Simulation summary

Ga3AlAs3Sb [Cm] by LDA (remark: doubtful: the gap is so narrow that the bands may be inverted) => directionally averaged hole effective mass (harmonic mean) 0.056 m_e
hafnium germanate (HfGeO4) [I-4m2] by PBE (remark: doubtful) => directionally averaged hole effective mass (harmonic mean) 4.034 m_e
TaNbS5 [P2/m] by LDA (remark: doubtful) => directionally averaged hole effective mass (harmonic mean) 0.864 m_e
SnCdGe2N4 [Cm] by PBEsol (remark: doubtful: the gap is so narrow that the bands may be inverted) => directionally averaged hole effective mass (harmonic mean) 0.772 m_e
K2LiVS4 [Fddd] by r2SCAN+rVV10 => directionally averaged hole effective mass (harmonic mean) 1.614 m_e
hexagonal cadmium telluride [P6_3mc], under uniaxial strain of -0.5% in the [1-100] direction by LDA => directionally averaged hole effective mass (harmonic mean) 0.155 m_e, strain energy 0.108 meV per atom, uniaxial stress σ (positive in tension) -0.204 GPa [expt.: unstrained CdTe (zincblende, F-43m): hole mass 0.66 m_e]
Mg6ZnO7 [C2/m], (100) plane strained biaxially by +0.5% by PBEsol => directionally averaged hole effective mass (harmonic mean) 1.337 m_e, strain energy 0.457 meV per atom, average of the two in-plane principal stresses (tension taken as positive) 1.861 GPa
tin(II) sulfide (SnS), isolated sheet by WC => directionally averaged hole effective mass (harmonic mean) 0.157 m_e
HfZrTi2O8 [Cm] by r2SCAN (remark: doubtful) => directionally averaged hole effective mass (harmonic mean) 5.105 m_e
Mg4PI5 [P-62m] by PBE => directionally averaged hole effective mass (harmonic mean) 0.956 m_e, modulus of rigidity (Hill average) 7.76 GPa, Young's modulus (Voigt–Reuss–Hill average) 20.79 GPa, elastic constant C11 28.86 GPa, elastic constant C12 22.89 GPa
Sc2InGaO6 [R3], under uniaxial strain of +1.5% in the [1-100] direction by PBEsol (remark: doubtful) => directionally averaged hole effective mass (harmonic mean) 1.902 m_e
Pb2MoO5 [C2/m], -1% uniaxial strain along [010] by r2SCAN => directionally averaged hole effective mass (harmonic mean) 1.921 m_e, strain energy 0.442 meV per atom, uniaxial stress σ (positive in tension) -0.663 GPa
Mg5ZnS6 [C2/m], under uniaxial strain of -1% in the [100] direction by PBEsol => directionally averaged hole effective mass (harmonic mean) 0.684 m_e, strain energy 0.760 meV per atom, uniaxial stress σ (positive in tension) -1.356 GPa
In2AlPAs2 [Cm] by PBE => directionally averaged hole effective mass (harmonic mean) 0.093 m_e
In3GaSe4 [P3m1], +2% strain along the [11-20] axis, no transverse cell relaxation by PBE+D3(BJ) (remark: doubtful: the gap is so narrow that the bands may be inverted) => directionally averaged hole effective mass (harmonic mean) 0.085 m_e
Li4VCO6 [C2] by PBEsol (remark: doubtful) => directionally averaged hole effective mass (harmonic mean) 8.096 m_e